When SrLaMnWO6 (No. 82) is calculated with r²SCAN+U, the electric field gradient (EFG) Vzz at strontium nuclei is -8.88 ×10²¹ V/m², the asymmetry parameter of the electric field gradient at Sr is 0.00, the unsigned quadrupole coupling constant (QCC) of Sr is 65.5 MHz, the maximum strontium nuclear quadrupole resonance (NQR) frequency is 10.9 MHz, the electric field gradient (EFG) Vzz at lanthanum nuclei is -25.5 ×10²¹ V/m² and the asymmetry parameter of the electric field gradient at La is 0.00. When CoSi4 (cobalt silicide) (No. 139) is calculated with r²SCAN, the electric field gradient (EFG) Vzz at cobalt nuclei is 2.46 ×10²¹ V/m², the asymmetry parameter of the electric field gradient at Co is 0.00, the unsigned quadrupole coupling constant (QCC) of Co is 25.0 MHz, the maximum cobalt nuclear quadrupole resonance (NQR) frequency is 5.35 MHz, the electric field gradient (EFG) Vzz at silicon nuclei is 3.59 ×10²¹ V/m² and the asymmetry parameter of the electric field gradient at Si is 0.06. We ran r²SCAN+U+rVV10 on K2MnBr6 (potassium manganese bromide) (No. 14) and found that its me* is 0.64 mₑ. When SrNi2V2O8 (R-3) is calculated with r²SCAN+U, the VB1–VB2 splitting in the spin channel of the VBM is 0.23 eV. When Rb3K2ReO6 (rubidium potassium rhenium oxide) (No. 12) is calculated with r²SCAN, the ΔHf is -1.81 eV per atom. We ran r²SCAN+rVV10 on C7H13ClOPdS (No. 2) and found that its Pd 4d orbital occupancy per atom is 8.9, its centroid of the occupied Pd 4d PDOS (E_VBM = 0) is -1.67 eV, its H 1s orbital occupancy per atom is 0.7, its centroid of the occupied H 1s PDOS (E_VBM = 0) is -5.33 eV, its C 2p orbital occupancy per atom is 2.9 and its centroid of the occupied C 2p PDOS (E_VBM = 0) is -5.03 eV. When Cs2NdGdS4 (cesium neodymium gadolinium sulfide) (No. 164) is calculated with r²SCAN+rVV10 shifted to the HSE06 gap, the zero-frequency electronic refractive index is 2.19, the clamped-ion dielectric permittivity ε(∞) is 4.80, the index of refraction n for 589 nm light is 2.30, the birefringence Δn at long wavelengths is 0.068, the birefringence at 589 nm is 0.087 and the Abbe value is 14. We ran r²SCAN on Zr2Ir2Ge (C2/c) and found that its worst-axis resistivity scaling figure of merit ρ0 × λ is 41.7 ×10⁻¹⁶ Ω m². When BaCuScTeSe2 (No. 63) is calculated with r²SCAN+rVV10, the V/N is 26.1 Å3/atom. We ran r²SCAN on Na4GeO3 (No. 9) and found that its density of states effective mass for electrons is 3.2 mₑ, its CB effective density of states at 300 K is 1.4e+20 cm⁻³, its energy of the next conduction band above the lowest one is 0.76 eV, its hole effective mass is 2.1 mₑ, its hole density-of-states effective mass is 2.4 mₑ and its valence-band effective DOS at 300 K is 9.6e+19 cm⁻³. When Sc4Pd15In (P4/mmm) is calculated with r²SCAN, the optical dielectric constant (real part, 633 nm) is 18 and the ε2 at 633 nm is 24. When Nb2Rh2In intermetallic (No. 127) is calculated with r²SCAN (remark: metallic, and in good metals electrons carry most of the heat), the ratio of bulk to shear moduli (K/G) is 3.10, the longitudinal sound velocity is 5.30 km/s, the transverse speed of sound is 2.51 km/s, the Debye-averaged speed of sound is 2.83 km/s, the Debye temperature θD is 327 K and the κph,min is 0.86 W/m·K.